Calculated properties

DFT-PBEsol gives In2GaAlSb4 (P3m1) (-2.4% biaxial strain in the (0001) plane) a strain energy of 12.10 meV/atom and an avg. in-plane stress (+ = tension) of -2.632 GPa.